First-principles data

Within PBEsol ΔSCF on r2SCAN+rVV10 geometries, a surface Pd atom (bonded to 9 Pd, and to N of the adsorbate; 0.3 Å above the adsorbate-free surface's top heavy atom; one of 3 alike) beside intact adsorbed HfCp(NMe2)3 on bare Pd(111) (coverage 0.95 per nm²) (remark: its lab check passed, but had no case like this) is found to have a Pd 3d5/2 binding energy (referenced to the Fermi level, calibrated to one measured line) of 335.39 eV and a ΔBE(Pd 3d5/2) vs. the substrate peak of 0.31 eV.